With r2SCAN meta-GGA, we obtain for ordered AlTe0.5S0.5 in P4/mmm, No. 123 (remark: without LO-TO splitting) a top zone-centre optical mode of 289 cm^-1.